Calculated properties

We ran r2SCAN+rVV10 on HNMe2 adsorbed on bare TiN(100) (coverage 0.86 per nm², intact) and found that its surface distortion energy is 0.08 eV, its deformation energy of the adsorbate is 0.02 eV, its interaction energy between the distorted adsorbate and distorted surface is -1.25 eV and its nonlocal dispersion component of E_ads is -0.33 eV.
When atomic Cl adsorbed on bare bixbyite Y2O3(111) (adsorbate loading of 0.52 per nm²) is calculated with r2SCAN+rVV10 (remark: the gap nearly closes, so it's sensitive to the cell and method), the surface distortion energy is 1.37 eV, the interaction energy between the distorted adsorbate and distorted surface is -4.21 eV, the nonlocal dispersion component of E_ads is -0.15 eV, the change in zero-point energy upon adsorption is 0.03 eV and the highest-frequency harmonic mode of the adsorbate is 217 1/cm.